First-principles data

Si2H6 adsorbed on Si-terminated CoSi2(111) precovered with 3.4 (EtCp) per nm², supercell area of 1.49 nm² by r2SCAN+rVV10//rev-vdW-DF2 (remark: the same calculation in rev-vdW-DF2 missed its lab check on clean surfaces; the layer has a lower arrangement that the search missed) → adsorption energy (negative if bound) -0.36 eV
amorphous In-Ga-Zn-O (In:Ga:Zn = 2:3:1), O atom (bonded to 2 In and 1 Ga; 3.45 Å from the defect) at interstitial H (charge +1; as a hydroxyl; nearest metals Zn at 2.5 Å, Ga at 2.6 Å, In at 2.6 Å, In at 2.7 Å and In at 2.7 Å) by HSE06 on r2SCAN geometries (remark: such values missed their lab check; a learned potential made the glass) → quadrupole coupling C_Q of ¹⁷O 5.49 MHz
AlN(0001) with a 3:4 ratio of adsorbed F to top-layer Al, C atom (bonded to H and 2 C; C-C 1.41 Å; one of 4 alike) of intact adsorbed aniline, areal coverage of 1.00 per square nanometer by r2SCAN+rVV10 (remark: the slab has an unscreened polarization field; a bond of the surface opens) → bond length C-H 1.09 Å, height above the adsorbate-free surface's top heavy atom 0.6 Å
gaseous SnHCl2, name: dichlorohydridotin by binary-encounter-Bethe (BEB) theory on G0W0 levels//ωB97X-D3(BJ) (remark: not checked against measurements) → electron-impact ionization rate coefficient (Maxwellian electrons, kT = 2 eV) 3.1e-16 m³/s, electron-impact ionization rate coefficient (Maxwellian electrons, kT = 3 eV) 2.7e-15 m³/s, electron-impact ionization rate coefficient (Maxwellian electrons, kT = 5 eV) 1.8e-14 m³/s, electron-impact ionization rate coefficient (Maxwellian electrons, kT = 10 eV) 8.9e-14 m³/s
dissociation of adsorbed BH3 into BH2* and H* on Rh(111) bearing 1.3 hexafluoroacetylacetonate per nm², 1.57 nm² cell, hfac: hexafluoroacetylacetonate by harmonic transition-state theory on rev-vdW-DF2 (remark: this method missed its lab check on clean surfaces' barriers) → log10 of the forward rate constant in s⁻¹ (200 °C) 12.7, log10 of the forward rate constant in s⁻¹ (300 °C) 12.9, log10 of the forward rate constant in s⁻¹ (400 °C) 13.1, log10 of the backward rate constant in s⁻¹ (300 °C, per site at unit coverages) 11.6
uncovered (111) face of platinum, surface Pt atom (bonded to 9 Pt, and to C of the adsorbate; 0.2 Å above the adsorbate-free surface's top heavy atom; one of 6 alike) beside reacted dicobalt hexacarbonyl tert-butylacetylene (split into C12H9Co2O6 (on Pt) and H (on Pt)), areal coverage of 0.94 per square nanometer by r2SCAN+rVV10 (remark: other products may be lower) → shortest bond length Pt-Pt 2.70 Å, longest bond length Pt-Pt 2.93 Å, bond length Pt-C (to the adsorbate) 2.00 Å
F_O in amorphous In-Ga-Zn-O (In:Ga:Zn = 1:1:4), O site, first shell in the undefected cell: 2 Ga at 1.84, 1.88 Å + 2 Zn at 2.02, 2.25 Å by r²SCAN (remark: a learned potential made the glass; not checked against measurements; one site in one model; includes a lasting rearrangement of the glass) → Fermi level, counted upwards from the conduction band minimum, at which the ion takes two electrons and parts into a neutral O vacancy and a distant ion (charge +1) 0.81 eV
WSi2 (tungsten silicide) (#139), one N atom captured by the W monovacancy by r2SCAN+rVV10 on rescaled r2SCAN geometries (remark: not checked against measurements) → log10 of the vacancies per host atom needed to trap half of the N (100 °C) -37.7, log10 of the vacancies per host atom needed to trap half of the N (400 °C) -21.4, log10 of the vacancies per host atom needed to trap half of the N (800 °C) -13.8
α-cristobalite SiO2(101) at a hydroxyl coverage of 4.9 nm⁻² (one OH per silanol Si), reaction O-AlCl2* + H2O2 → O-AlCl(OOH)* + HCl (co-reactant's ligand exchange; following O-H* + AlCl3 → O-AlCl2* + HCl; the grafted Al is bonded to one O and one OH of the surface), cell area 1.63 nm² by HSE06-D3(BJ)//r2SCAN+rVV10 (remark: r2SCAN+rVV10 missed its lab check on barriers; a higher saddle may lie on the way) → activation barrier (from the adsorbed state) 1.31 eV, transition-state energy (relative to the separated reactants) 0.41 eV, reverse barrier (from the adsorbed products) 0.51 eV
the gas-phase dissociative electron attachment e⁻ + VCl3(NiPr2) → VCl2(NiPr2)⁻ + Cl by ωB97M-V//ωB97X-D3(BJ) (remark: not checked against measurements) → thermochemical threshold energy at 0 K 1.28 eV
wet chemical oxidation of the Si-Si bond in silicon (cluster model Si(SiH3)F2-SiH3) by aqueous HO2⁻, 4 more waters included explicitly, 1 mol dm⁻³ etchant, oxidation proceeds stepwise by PBE0-D3(BJ)/SMD//B3LYP-D4 (remark: this method missed its lab check) → Gibbs energy of the reactant complex relative to the separated reactants (25 °C) 22.6 kJ/mol, Gibbs energy of the intermediate relative to the separated reactants (adduct, 25 °C) -40.5 kJ/mol, Gibbs energy of the second transition state relative to the separated reactants (Si-O forms, Si-Si breaks, O-O breaks and H transfer, 25 °C) -21.3 kJ/mol, Gibbs energy of the product complex relative to the separated reactants (25 °C) -562.0 kJ/mol
diffusion of the Si self-interstitial along the coincidence interface of B20 CoSi(001) with Ru(0001), 5:15 coincidence cell, rotation angle 11.6°, Ru strained by 2.5% and -1.4% by r²SCAN (remark: this method missed its lab check; an idealized interface; the host has moments that may be an artifact; not relaxed in its magnetic state; the defect's lowest form includes an antisite, and might come apart; r2SCAN probably overstates its magnetism; the interface was relaxed in a higher electronic state) → migration barrier in the easiest direction minus the bulk's 1.09 eV
diffusion of the pair of substitutional Mo and a vacancy on Ti sites in bulk C54 TiSi2 by PBEsol (remark: not checked against measurements) → migration barrier 5.19 eV
amorphous In-Zn oxide (In:Zn = 1:1), In atom (bonded to 5 O at 2.09 to 2.21 Å), defect-free, quenched sample 7 by HSE06 on r2SCAN geometries (remark: such values missed their lab check, which had only other elements; a learned potential made the glass) → quadrupole coupling C_Q of ¹¹⁵In -207 MHz
amorphous In-Ga-Zn oxide (In:Ga:Zn = 1:4:1), In atom (with a share of the trapped electrons; neighbours O at 2.14, 2.21 and 2.22 Å; nearest metal In at 2.86 Å; 5.94 Å from the defect) at interstitial H (charge -1; as a hydroxyl; nearest metals Ga at 2.4 Å, Ga at 2.5 Å, Ga at 2.6 Å, Ga at 3.0 Å and In at 3.1 Å) by r2SCAN ΔSCF (remark: not checked against measurements; a learned potential made the glass; metals trap two of the electrons, and in HSE06 such forms are almost never as stable as charge +1; without the cell's charged background, about 0.2 eV higher per unit of positive charge) → core-level In 3d binding-energy shift (relative to its element's mean in the defect-free film) -0.18 eV
substrate-free Hf0.5Zr0.5O2 film with a thickness of 16 cation layers, cut parallel to the (011) plane of the polar Pca21 crystal, polar axis along c, alternating Hf and Zr planes, clean surfaces by r2SCAN+rVV10 (remark: not checked against measurements; unsure, as the film's gap is nearly or fully closed in r2SCAN+rVV10; includes the effect of the field from its faces' net charge; it may have no barrier to the lower form; only metastable) → excess energy per surface area (mean of both faces, relative to the crystal) 2.297 J/m², energy relative to the bulk monoclinic (P21/c) phase 374.6 meV per cation, energy above the lowest structure found for this film 53 meV per cation